DFT results

formula & symmetry & system & functional & remark & surface energy σ [J/m²] \\
\hline
Co$_4$NiAl$_5$(110) surface & P4/mmm, #123 & 4.0 Å thick layer & MEAM (force field) & - & 1.42 \\
LaSb2 & P4/nmm & (100) surface, 9.0 Å film & LDA & doubtful: it includes the strain energy of another functional's geometry & 0.74 \\
IrNi$_5$(010) surface & Cm, #8 & 7.6 Å thick layer & HSE06 & doubtful: it includes the strain energy of another functional's geometry & 1.89 \\
TaRh$_3$(0001) surface & P6$_3$/mmc, #194 & 6.6 Å thick layer & r2SCAN+SOC & - & 2.53 \\
ErMn2Ge2 & I4/mmm & (100) surface, 5.8 Å film & r2SCAN & doubtful: the cell isn't fully relaxed & 1.33 \\
CoPd$_2$Ni$_4$(11$\bar{2}$0) surface & R3m, #160 & 6.4 Å thick layer & r2SCAN & - & 1.95 \\
Zr$_2$MoGe$_2$(101) surface & P4/mbm, #127 & 9.9 Å thick layer & LDA & doubtful: it includes the strain energy of another functional's geometry & 2.42 \\
Pt$_3$Cu$_2$(0001) surface & R$\bar{3}$m, #166 & 10.8 Å thick layer & PBEsol & - & 1.25 \\